DFT results

scalar-relativistic r2SCAN predicts that a pair of neutral Sn and Ir atoms in vacuum (lowest-energy electronic solution found, vs. two non-interacting atoms) (remark: not checked against measurements) has an interaction energy (0.4 Å apart) of 8399.9 eV, an interaction energy (0.45 Å apart) of 5831.9 eV, an interaction energy (0.5 Å apart) of 4182.7 eV, an interaction energy (0.6 Å apart) of 2307.3 eV, an interaction energy (0.7 Å apart) of 1324.3 eV and an interaction energy (0.8 Å apart) of 780.1 eV.
rev-vdW-DF2//r2SCAN+rVV10 gives the reaction MoOF4 → MoOF3* + F* at a full inhibitor layer of butanethiol (bound by BuSH → C4H9S* + ½ H2; 5.9 per nm²), less one molecule per cell, on bare Mo(110) (1.54 nm² cell) (remark: not checked against measurements; the inhibitors move aside, over an unknown barrier) a reaction energy (from the separated reactants to the adsorbed products) of -2.38 eV.
r²SCAN gives O interstitial in 1:3:6 (In:Ga:Zn) amorphous In-Ga-Zn oxide (where at net charge 0 the defect is a peroxide dumbbell, its two O ends bound to Zn at 1.96/1.98 Å and 2.01/2.07 Å respectively) (remark: a learned potential made the glass; not checked against measurements, and a related check on crystals missed; one site in one model; includes a lasting rearrangement of the glass) a transition level above valence band (0/-2) of 0.63 eV.
a mean-field microkinetic model on r2SCAN+rVV10//rev-vdW-DF2 (worse than guessing on published processes) predicts that thermal atomic layer deposition of Ru on Ru(10-15) using CpRu(CO)2Et and O2 (doses: 10 Pa for 2 s then 100 Pa for 10 s, with 5 s purges) (remark: this model missed its lab check; every site acts as a step edge in the model; the precursor already loosens a ligand as it lands; the model has no sink for the precursor's carbon, so any that stays limits growth; saturation is unsure, as dense layers rebuild the surface; self-limited growth) has a net Ru growth per cycle (200 °C) of 3.0 atoms/nm², a net Ru growth per cycle (300 °C) of 2.7 atoms/nm² and a net Ru growth per cycle (400 °C) of 3.4 atoms/nm².
r²SCAN predicts that a Si-site vacancy in hafnon (HfSiO4) (total magnetization (μB): 1 for q = -3, 0 for q = -4, metastable minimum for q = -4) (remark: one charge is never the lowest (negative U); such barriers missed their lab check, and real ones can be far lower) has a classical capture barrier from the configuration-coordinate curves (electron capture at charge -3) of 0.88 eV and a Marcus capture barrier (electron capture at charge -3) of 1.25 eV.
PBE0-D3(BJ) predicts that the gas-phase reaction Co2(CO)8 → Co2(CO)7 + CO (remark: not checked against measurements; a ground state's spin is unsure) has a reaction enthalpy at 298 K of 73.7 kJ/mol and a reaction entropy at 298 K and 1 bar of 191 J/(mol K).
PBEsol ΔSCF on r2SCAN+rVV10 geometries gives a C atom (bonded to 3 H and Si; one of 3 alike) of intact adsorbed SiMe3(NMe2) on pristine GaAs(110) (at a coverage of 0.74/nm²) (remark: not checked against measurements) a core-level C 1s binding-energy shift (relative to C bonded to 3 H and Si in gaseous SiMe3(NMe2)) of -0.19 eV.
rev-vdW-DF2 gives the reaction ScCp2Cl* + H* → ScCpCl* + CpH* on Al/Sc-terminated Al3Sc(111) (remark: this method missed its lab check; DFT didn't follow the whole path; an earlier saddle may be higher) an activation barrier from the separately adsorbed reactants of 0.63 eV.
RPBE//rev-vdW-DF2 predicts that the reaction MoO(NH)(OH)Cl2* → MoO(OH)Cl2* + NH* on Mo/N-terminated β-Mo2N(001) (remark: a lower path, on which other bonds change too, may exist; a much lower path may exist) has an activation barrier from the adsorbed reactant of 1.69 eV.
B2GP-PLYP-D3(BJ)//ωB97X-D3(BJ) gives the gas-phase ion-pair formation e⁻ + MeOCH2CH2OMe → CH2OMe⁺ + CH2OMe⁻ (rearranged) + e⁻ (parent molecule: 1,2-dimethoxyethane) (remark: not checked against measurements) a thermochemical threshold energy at 0 K of 8.57 eV.
one-shot HSE06 on r2SCAN+rVV10 orbitals and geometries gives an unsupported 6-cation-layer ZrO2 (100) slab cleaved from the antipolar Pbca phase (Miller indices referred to a 10.1 × 5.3 × 5.1 Å cell, under +3% biaxial strain, clean surfaces) (remark: not checked against measurements) an energy of the equally strained crystal that it was cut from relative to the bulk monoclinic (P21/c) phase without strain of 140.6 meV per cation.
ωB97X-D3(BJ) gives gaseous V(OMe)2⁺ (triplet, cation of: dimethoxovanadium) a zero-point energy of 2.296 eV.